Relaxed structures from a DFT study of interstitial H in amorphous In-W oxide (In:W = 14:1)

They can include metastable forms and reference structures, such as a clean host or a free molecule. Learned potentials proposed many of the starting structures, and made any amorphous part.

A periodic cell (HIn56O96W4, charge -1), relaxed in HSE06:
157
Lattice="12.6069 0 0 0 12.6069 0 0 0 12.6069" pbc="T T T"
In 2.103 11.422 0.037
O 4.487 3.764 0.149
In 6.627 3.086 0.181
O 1.143 9.498 0.28
O 12.085 4.68 0.421
In 1.539 5.301 0.435
O 8.264 1.764 0.457
O 5.405 1.309 0.607
In 10.881 12.568 0.795
O 11.098 2.094 0.948
O 1.726 3.162 0.935
O 9.358 4.392 0.867
In 10.645 6.118 0.963
O 8.872 8.267 1.017
In 7.064 12.577 1.019
O 8.986 11.668 1.053
O 2.581 0.521 1.195
O 6.65 6.521 1.155
O 5.863 10.832 1.31
In 3.65 2.215 1.437
In 4.846 5.545 1.364
O 12.594 11.623 1.418
O 12.076 7.592 1.478
In 2.762 8.481 1.475
O 2.953 6.333 1.63
In 6.666 8.605 1.716
O 6.328 4.02 2.043
O 2.799 10.601 1.958
In 12.414 9.663 2.13
In 12.529 3.195 2.184
In 9.275 2.199 2.378
In 8.054 5.291 2.355
O 0.93 5.039 2.647
O 4.729 8.552 2.592
In 1.509 12.26 2.817
O 9.908 6.279 2.872
O 10.434 0.393 2.965
O 7.66 0.651 3
In 4.555 10.772 3.042
O 1.317 8.442 3.138
In 8.996 11.426 3.098
O 10.497 9.899 3.194
O 0.78 1.578 3.331
O 3.779 3.039 3.328
O 7.748 9.557 3.252
In 0.033 6.781 3.486
In 9.398 8.123 3.585
O 10.921 3.009 3.69
O 8.229 3.608 3.747
O 4.72 5.622 3.65
In 2.692 5.06 3.803
O 7.485 6.656 3.935
O 0.332 10.768 4.021
O 3.18 0.01 4.08
In 5.78 3.792 4.067
In 11.624 1.177 4.502
In 4.389 7.679 4.543
O 5.745 11.502 4.686
In 2.572 1.892 4.834
O 11.405 7.99 4.8
O 3.639 9.73 4.777
O 12.22 5.284 4.931
In 7.267 0.695 5.04
O 2.493 6.884 4.971
In 1.619 9.484 5.099
In 11.177 10.202 5.183
In 9.629 3.614 5.34
In 7.137 9.984 5.301
O 8.683 11.467 5.251
O 5.941 2.302 5.402
O 2.259 3.841 5.391
O 6.136 8.135 5.491
O 8.707 8.326 5.595
O 9.232 1.583 5.732
W 7.474 6.618 5.812
O 9.059 5.643 5.892
In 3.801 11.691 5.901
O 11.363 12.218 5.873
O 0.591 1.728 5.954
O 6.239 5.287 6.03
In 11.225 6.375 6.269
In 0.484 3.907 6.416
O 1.781 11.235 6.375
O 3.54 1.229 6.708
H 3.273 5.134 6.909
O 0.925 8.567 6.882
O 10.994 3.805 6.958
In 9.631 0.029 7.093
O 6.92 0.377 7.079
In 2.233 6.931 7.116
In 0.473 12.594 7.103
O 4.285 7.41 7.208
O 10.618 10.033 7.17
In 5.501 1.905 7.47
O 0.516 5.8 7.515
O 7.223 9.961 7.472
O 4.394 10.638 7.546
O 7.38 7.235 7.558
In 4.835 5.391 7.747
In 8.97 8.77 7.7
O 10.557 7.32 7.864
In 5.474 8.838 8.08
O 7.122 3.109 8.227
O 11.373 0.882 8.309
In 12.094 8.984 8.372
O 0.935 3.255 8.454
In 2.633 2.018 8.563
O 4.225 3.404 8.602
In 6.678 11.687 8.658
O 1.724 0.114 8.875
In 11.339 2.991 8.867
O 8.769 12.188 9.04
O 4.935 0.42 9.062
O 8.754 5.11 9.161
In 3.446 11.293 9.254
O 2.707 6.42 9.378
O 5.979 5.14 9.487
O 12.066 10.778 9.515
In 0.772 5.465 9.602
W 7.54 3.977 9.731
O 9.766 8.86 9.659
O 5.633 10.274 9.72
In 10.24 6.556 9.784
O 2.693 9.197 9.838
O 12.445 7.534 9.856
O 4.987 7.746 9.929
In 12.316 0.184 10.097
O 11.39 4.793 10.056
In 10.082 10.841 10.233
O 9.256 2.836 10.318
O 3.252 2.098 10.733
O 6.678 2.332 10.704
In 3.938 4.225 10.705
W 3.288 7.75 10.708
O 12.096 2.288 10.762
O 8.289 7.254 10.838
In 8.461 0.943 10.936
In 4.977 0.885 11.121
O 1.822 4.376 11.097
O 10.401 0.038 11.304
O 8.352 10.218 11.33
O 3.8 11.597 11.345
In 6.361 6.675 11.365
O 6.755 12.303 11.44
O 7.247 4.669 11.518
O 0.944 0.208 11.671
In 1.377 2.253 11.72
O 4.344 6.106 11.682
O 1.777 7.098 11.774
O 10.542 7.132 11.784
In 12.434 8.292 11.819
In 5.596 10.324 11.774
In 10.663 3.437 11.937
W 9.002 8.645 11.863
O 10.72 9.594 12.025
O 6.725 8.64 12.234
O 3.875 8.731 12.22
